Within GGA-PBEsol, CrMo<sub>3</sub>C<sub>2</sub>N<sub>2</sub> (P-6m2, No. 187) is found to have an E<sub>form</sub> of -0.38 eV per atom.

GaAl<sub>4</sub>Sb<sub>2</sub>As<sub>3</sub> (I-4m2, No. 119) was studied in r²SCAN+D3(BJ), where its E<sub>form</sub> equals -0.41 eV per atom.

NbCrB<sub>2</sub> (Amm2, No. 38) was studied in SCAN (remark: doubtful: it includes the strain energy of another functional's geometry), where its E<sub>form</sub> equals -0.53 eV per atom.

Within GGA-PBEsol, Cr4GaTe4Se4 (F-43m) is found to have an E<sub>form</sub> of -0.35 eV per atom.

Mg<sub>2</sub>Hg<sub>3</sub>Zn<sub>2</sub>Te<sub>7</sub> (R3m, No. 160) was studied in WC (remark: doubtful: it includes the strain energy of another functional's geometry), where its E<sub>form</sub> equals -0.37 eV per atom.

BaYSe<sub>2</sub>F (P4/mmm, No. 123) was studied in LDA, where its E<sub>form</sub> equals -2.64 eV per atom.

Mn2K2STeSe (Cm, no. 8) was studied in GGA-PBEsol, where its E<sub>form</sub> equals -0.65 eV per atom.

Na<sub>8</sub>Ba<sub>2</sub>Bi<sub>3</sub>Sb (Pm, No. 6) was studied in r²SCAN (remark: doubtful: it includes the strain energy of another functional's geometry), where its E<sub>form</sub> equals -0.71 eV per atom.

Y<sub>3</sub>As<sub>2</sub>Bi (P-3m1, No. 164) (17% unlike-species pairs, P3m1 ordering) was studied in GGA-PBEsol, where its E<sub>form</sub> equals -1.36 eV per atom.

Pb<sub>3</sub>ZnS<sub>2</sub>Se<sub>2</sub> (P3m1, No. 156) was studied in MACE-MPA-0 (machine-learned potential), where its E<sub>form</sub> equals -0.44 eV per atom.

ZnGeSb (P-3m1, No. 164) was studied in PET-MAD-S 1.6 (machine-learned potential), where its E<sub>form</sub> equals 0.05 eV per atom.

Within GGA-PBEsol, Sn<sub>2</sub>Si<sub>5</sub> (R3m, No. 160) is found to have an E<sub>form</sub> of 0.13 eV per atom.